Mg2CdS3 [Fdd2, no. 43], Li on the Mg site, Wyckoff position 8a at (0, 0, 0.5), chemical potentials most favourable to the defect; r²SCAN with HSE06 band edges; formation energy with Fermi level in mid gap 0.35 eV
Cd2P6O17 [P21/c, no. 14], H interstitial, growth conditions most conducive to defect formation; r²SCAN with HSE06 band edges (remark: By its imaginary polar vibration the perfect crystal would distort at 0 K, and these numbers are for the undistorted form); formation energy with Fermi level in mid gap 1.03 eV
Cu2ZnSiS4 [Pc, no. 7], F on the S site, Wyckoff position 2a at (0.62, 0.14, 0.99), chemical potentials most favourable to the defect; r²SCAN with HSE06 band edges; formation energy with Fermi level in mid gap 1.88 eV
Zn2SiO4-III [Pnma, no. 62], N on the O site, Wyckoff position 4c at (0.06, 0.25, 0.24), growth conditions giving the defect its lowest formation energy; r²SCAN with HSE06 band edges; formation energy with Fermi level in mid gap 2.15 eV
MgTa2O6 [P42/mnm, no. 136], Mg self-interstitial, growth conditions most conducive to defect formation; r²SCAN with HSE06 band edges (remark: further charges may be stable); formation energy with Fermi level in mid gap -1.33 eV
ordered AgAlSe0.5S1.5 [C2, no. 5], vanadium on the Al site, growth conditions most conducive to defect formation; r²SCAN with HSE06 band edges; formation energy with Fermi level in mid gap 0.71 eV
Sr2GaAlSe5 [Cmc21, no. 36], Ga vacancy, growth conditions most conducive to defect formation; r²SCAN+rVV10 with HSE06 band edges (remark: further charges may be stable); formation energy with Fermi level in mid gap 1.17 eV
Ti3SnO8 [Immm, no. 71], O vacancy, 4i site at (0, 0, 0.31), under the growth conditions most favorable for the defect; r²SCAN with HSE06 band edges (remark: further charges may be stable; By its imaginary polar vibration the perfect crystal would distort at 0 K, and these numbers are for the undistorted form); formation energy with Fermi level in mid gap -0.55 eV
ZnAlAsS [R3m, no. 160], O on the As site, growth conditions most conducive to defect formation; r²SCAN with HSE06 band edges (remark: further charges may be stable); formation energy with Fermi level in mid gap 2.05 eV
In2Si2O7 [C2/m], Al on Si's site, in the growth that favours it most; r²SCAN with HSE06 band edges (remark: further charges may be stable); formation energy with Fermi level in mid gap 1.25 eV
wurtzite-stannite Cu2CdGeSe4, In on the Cd site, growth conditions most conducive to defect formation; r²SCAN with HSE06 band edges; formation energy with Fermi level in mid gap 0.31 eV
zinc-blende CdSe [F-43m], F on Se's site, in the growth that favours it most; r²SCAN+rVV10 with HSE06 band edges; formation energy with Fermi level in mid gap 0.73 eV
HTeO3 [Pna21, no. 33], H vacancy, 4a site (0.25, 0.39, 0.2), in equilibrium with the host's decomposition products; r²SCAN+rVV10 with HSE06 band edges (remark: From another starting structure this defect rearranged the whole cell, so a lower form exists, its energies are upper limits, and its levels may be wrong); formation energy with Fermi level in mid gap 0.67 eV
ordered Ga0.5Al0.5N [Pmc21, no. 26], N on the Ga site, growth conditions most conducive to defect formation; r²SCAN with HSE06 band edges; formation energy with Fermi level in mid gap 9.25 eV
Zn3BeS4 [I-42m, no. 121], H interstitial, growth conditions most conducive to defect formation; r²SCAN with HSE06 band edges; formation energy with Fermi level in mid gap 2.42 eV
rock-salt LiH, H vacancy, growth conditions most conducive to defect formation; r²SCAN with HSE06 band edges; formation energy with Fermi level in mid gap -0.22 eV
SrMgSbF [P4/nmm], Nd on Sr's site, in the growth that favours it most; r²SCAN with HSE06 band edges (remark: further charges may be stable); formation energy with Fermi level in mid gap 0.44 eV
HfS3 [Cmcm, no. 63], As on the S site, 8g (0.2, 0.91, 0.25), in the defect's most favourable growth limit; r²SCAN+rVV10 with HSE06 band edges; formation energy with Fermi level in mid gap 1.85 eV
ordered Mg0.25Hg0.75S [P-43m, no. 215], Li on the Mg site, growth conditions most conducive to defect formation; r²SCAN+rVV10 with HSE06 band edges (remark: further charges may be stable); formation energy with Fermi level in mid gap 0.36 eV
AgAuCl4 [C2/c, no. 15], Ag on the Au site, chemical potential limit: equilibrium with host decomposition phases; r²SCAN+rVV10 with HSE06 band edges (remark: further charges may be stable); formation energy with Fermi level in mid gap 0.87 eV
K2AgSb3O9 [Pn-3], interstitial H, in the growth that favours it most; r²SCAN with HSE06 band edges; formation energy with Fermi level in mid gap 0.44 eV
MgAs4 [P41212, no. 92], Sn on the As site, 8b lattice site, (x, y, z) = (0.07, 0.68, 0.8), growth limit where this defect forms most easily; r²SCAN with HSE06 band edges; formation energy with Fermi level in mid gap 0.62 eV
BaAu2O4 [I41/a, no. 88], O vacancy, chemical potential limit: equilibrium with host decomposition phases; r²SCAN with HSE06 band edges; formation energy with Fermi level in mid gap 1.36 eV
Pb3ZrTi2O9 [Cm, no. 8], O vacancy, Wyckoff position 2a at (0.12, 0, 0.66), chemical potentials most favourable to the defect; r²SCAN with HSE06 band edges (remark: further charges may be stable); formation energy with Fermi level in mid gap 1.02 eV